Simulation summary

amorphous InGaZnO4 (cooled at 270 K/ps), O atom (bonded to 1 In, 1 Ga and 1 Zn; 2.77 Å from the defect) at interstitial H (charge -1; as H on metal; nearest metals In at 1.8 Å, Zn at 2.1 Å, In at 2.8 Å, Ga at 3.1 Å and Zn at 3.3 Å) by DFT (r2SCAN) (remark: not checked against measurements; a learned potential made the glass; usually not the lowest form at this charge; includes a lasting rearrangement of the glass; without the cell's charged background, about 0.2 eV higher per unit of positive charge; with the core hole its sign may differ) → O 1s BE shift (initial state only) vs. mean O BE of the defect-free film -0.33 eV, change in the atom's initial-state O 1s binding energy on introducing the defect -0.38 eV